DFT results

O₄Sr₂Zr [I4/mmm], with the lattice vectors of Sr₂VO₄; HSE06 hybrid DFT; computed E_g^dir: 5.335 eV